Task: estimate the rev-vdW-DF2 result for the reaction cyclo[CH(O)CHCHCHCHCH]* + O* → cyclo[CCHCH(O)CHCHCH]* + OH* on W(110).
Answer: transition-state C–H bond length for the bond being broken 1.62 Å, length of the forming H-O bond in the transition state 1.22 Å, magnitude of the imaginary vibrational wavenumber at the saddle point, slab kept rigid 1469 1/cm, q_Bader(ads) at the TS -2.70 e and ZPE(TS) − ZPE(reactant state) -0.15 eV